formula & system & functional & remark & piezoelectric constant d33 [pm/V] & piezoelectric constant d31 [pm/V] & piezoelectric constant d15 [pm/V] & piezoelectric constant d33,f of a clamped film (along c) [pm/V] \\
\hline
wurtzite GaN with Dy on 4.17% of the cation sites & stress-free, one quasi-random Ga46Dy2N48 cell, single domain & DFT-HSE06 & the same calculation in r2SCAN+rVV10 missed its lab check & 3.3 & -1.6 & -3.3 & 2.37 \\